Simulation summary

crystal	space group	functional	remark	K0 [GPa]
WNb2Al	P4/mmm	hybrid DFT (HSE06)	-	196
Au2AgGa2	P-3m1	hybrid DFT (HSE06)	doubtful: it relaxed to a cell whose proportions differ from the given one's by over 8%	82
GaAlNP	P3m1	DFT (LDA)	-	112
InB4NP4	R3m	PET-MAD-S 1.6 (machine-learned potential)	-	154
Ba2CuPtGe6	Amm2	DFT-PBEsol	-	77
BaMgBiH	P3m1	DFT-PBEsol	-	33
GaInAsSb	Pmm2	PET-OMAD-S (machine-learned potential)	-	50
K5InO2S	P4/mmm	DFT-PBEsol	-	22
SrCu3O4	P4/mmm	DFT-PBEsol	-	94
CaInP	P3m1	DFT-PBEsol	-	45
B3AlAsSb3	P3m1	hybrid DFT (HSE06)	-	90
TaPt2Ni	I4/mmm	SevenNet-l3i5 (machine-learned potential)	-	219
FePb2	P42/mnm	DFT-PBEsol	not the ground state	34
Cs2K2OAt2	I4/mmm	PET-MAD-S 1.6+D3(BJ) (machine-learned potential)	-	10
ScIrSn	F-43m	PET-OMAD-S (machine-learned potential)	-	121
Zr5Mo	C2/m	PET-OMat-S (machine-learned potential)	-	85